Simulation summary

Task: estimate the optB88-vdW result for Zr4SeS (C2/m) (remark: doubtful: it includes the strain energy of another functional's geometry).
Answer: formation energy referenced to the P63/mmc phases of Zr2S and Zr2Se 11.63 meV atom⁻¹